Calculated properties

As$_{3}$LaLi$_{6}$(0001) slab (P31m, #157) by r2SCAN => surface energy γ 0.41 J m-2
Cr$_{8}$LaSi$_{8}$Th$_{3}$(103) slab (P4/mmm, #123) by r2SCAN => surface energy γ 1.75 J m-2
cubic F$_{2}$Sr(111) slab (Fm$\bar{3}$m, #225) by r2SCAN => surface energy γ 0.44 J m-2 [lab value: surface energy 0.356 J/m² (single crystal, (111) face, cleavage)]
BaO$_{4}$S(100) slab (P$\bar{4}$3m, #215) by r2SCAN => surface energy γ 0.39 J m-2
BCoNi(001) slab (P4/mbm, #127) by r2SCAN => surface energy γ 2.77 J m-2
Ti3MoFe8 (R3m), (10-17) surface by r2SCAN => surface energy γ 2.60 J m-2
Cr$_{4}$Pd(101) slab (I4/mmm, #139) by r²SCAN+rVV10 => surface energy γ 2.25 J m-2
Co$_{4}$Fe$_{2}$GaSi(100) slab (P4/mmm, #123) by r2SCAN => surface energy γ 2.37 J m-2
B$_{2}$CoMg$_{2}$Rh$_{5}$(100) slab (P4/mbm, #127) by r2SCAN => surface energy γ 2.15 J m-2
FeLa$_{2}$N$_{3}$PTi(100) slab (P4/nmm, #129) by r2SCAN => surface energy γ 1.33 J m-2
Fe$_{2}$NaO$_{6}$Sb(100) slab (Pbcm, #57) by r²SCAN+U => surface energy γ 0.93 J m-2
LaTh3Co8 (P-4m2), (101) surface by r2SCAN => surface energy γ 1.60 J m-2
BeCrN$_{2}$(0001) slab (R3m, #160), no spin by r2SCAN (remark: may be polar) => surface energy γ 2.63 J m-2
Mn$_{8}$Nb$_{3}$Sn$_{4}$Ta(100) slab (Pm$\bar{3}$m, #221) by r2SCAN => surface energy γ 1.49 J m-2
Cu$_{2}$GeMgSe$_{4}$(010) slab (Pc, #7) by r²SCAN+rVV10 => surface energy γ 0.46 J m-2
La$_{4}$LiMoO$_{12}$Tc$_{2}$(112) slab (P$\bar{1}$, #2) by r2SCAN => surface energy γ 1.28 J m-2
Co$_{4}$Ga$_{8}$Ir(101) slab (P4/mmm, #123) by r2SCAN => surface energy γ 1.33 J m-2
Na$_{8}$O$_{6}$Ti(100) slab (I$\bar{4}$, #82) by r2SCAN (remark: perhaps lowered by a distortion) => surface energy γ 0.50 J m-2
PbPd$_{9}$(010) slab (Cmmm, #65) by r2SCAN => surface energy γ 1.32 J m-2
Ba$_{2}$LaNb$_{4}$O$_{15}$Ru(100) slab (P4/mbm, #127) by r2SCAN => surface energy γ 1.05 J m-2
In$_{10}$S$_{14}$Sn(001) slab (Pm, #6) by r²SCAN+rVV10 (remark: may be polar) => surface energy γ 0.49 J m-2
NaLiHgO2 (P4/nmm), (111) surface by r2SCAN => surface energy γ 0.49 J m-2
ThAgSbO (P4/nmm), (103) surface by r2SCAN => surface energy γ 0.92 J m-2
Fe$_{9}$Ir$_{5}$Ni$_{2}$(100) slab (P4/mmm, #123) by r2SCAN => surface energy γ 2.14 J m-2